Simulation summary

Q: What does r2SCAN-L give for triclinic Sn₄Ge₄Se₇S₅ (P1) (remark: doubtful: it includes the strain energy of another functional's geometry)?
A: The E_f is -0.39 eV/atom.

Q: What does DFT (r2SCAN) give for the (100) surface of Ta4CS5 (C2/m) (14.6 Å film)?
A: The calculated band gap is 0.00 eV.

Q: What does AM05 give for rhombohedral Ni₃Mg₂B (R-3m)?
A: The density of states N(E) averaged over approximately E_F ± 0.4 eV is 0.482 states/eV per atom.

Task: estimate the DFT-PBEsol result for Sb(Ge) in tetragonal ordered Ge₀.₂Si₀.₈ (I4₁/a) (sublattice concentration 1/8).
Answer: calculated largest gap near E_F 0.436 eV and calculated gap between the highest occupied and lowest unoccupied levels 0.000 eV
As measured, Ge0.2Si0.8 (alloy, amorphous) has an optical gap of 1.62 eV (film, hydrogenated (a-Si1-xGex:H), glow discharge).

Q: What does HISS give for Ga(Pt)× in rhombohedral GaPt₆Ba₂Ge (R-3m) (periodic cell with 30 atoms)?
A: The density of states N(E) averaged over approximately E_F ± 0.4 eV is 0.312 states/eV per atom.

Task: estimate the optB88-vdW result for Sn(Se)× (site 3 of 4) in monoclinic TaSn₂TiSe₈ (C2/m) (periodic cell with 24 atoms).
Answer: density of states N(E) averaged over approximately E_F ± 0.4 eV 0.406 states/eV per atom

Q: What does PBEsol+DMFT give for VSe (Cmcm)?
A: The largest long-lived d-shell local moment in the paramagnetic state is 2.897 Bohr magnetons and the largest instantaneous d-shell magnetic moment is 3.046 Bohr magnetons.

Task: estimate the hybrid DFT (HSE06) result for the (100) surface of Pt4Pd3 (Immm) (4.1 Å film) (remark: doubtful: it includes the strain energy of another functional's geometry).
Answer: specific surface energy 1.94 J/m²

Q: What does r2SCAN+D3(BJ) give for a sheet of monoclinic PtZrSSe₃ (Cm) (2-layer-thick film)?
A: The calculated E_g (direct) is 0.682 eV.

Task: estimate the TM result for Zr(Ti)× in tetragonal TiZr₂HfN₄ (I-4m2) (periodic cell with 32 atoms).
Answer: density of states N(E) averaged over approximately E_F ± 0.4 eV 0.372 states/eV per atom

Q: What does optPBE-vdW give for beta-FeSi₂ (remark: doubtful: it includes the strain energy of another functional's geometry)?
A: The E_f is -0.32 eV/atom.
In the lab, it shows a formation enthalpy of -81.17 kJ/mol.

Q: What does hybrid DFT (HSE06) give for Hf(Nb) in tetragonal Mo₄Nb (I4/m) (sublattice concentration 1/5) (remark: doubtful: it includes the strain energy of another functional's geometry)?
A: The substitution energy E_sub is 0.28 eV.

Q: What does DFT (LDA) give for the (100) face of tetragonal RhSrGe₃ (I4mm) (film 6.6 angstroms in thickness)?
A: The E_vac − E_F is 4.01 eV.

Task: estimate the r2SCAN+D3(BJ)-ATM result for a sheet of monoclinic ZrHf₄Se₈Te₂ (Cm) (2-layer-thick film).
Answer: E_vac − E_CBM 5.01 eV

Task: estimate the DFT (r2SCAN) result for ScNiAl (P-62m).
Answer: V/N 15.7 Å³ per atom

Task: estimate the HSEsol result for O substituting for N (site 2 of 3) in Nb6CN5 (P-6m2) (1 in 20).
Answer: density of states N(E) averaged over approximately E_F ± 0.4 eV 0.159 states/eV per atom